Compound, Space group, Case, Method, Remark, Result
zinc-blende Si0.5Ge0.5, "F-43m, cubic", "interstitial boron atom, ordered alloy host, Cs-symmetric defect with charge -1", PBEsol at r²SCAN's lattice, "the defect has a further local mode, which wasn't calculated; may depend on the cell's size and k-points", mean separation of the defect's boron atom from 3 neighbouring silicon atoms 2.057 Å
diamond cubic Si, -, "complex formed by a selenium substitutional and a boron substitutional, q = +1, C3v", HSE06 at r²SCAN's lattice, -, "average B–Si bond length (3 bonds of the defect B, 64-site supercell) 2.084 Å"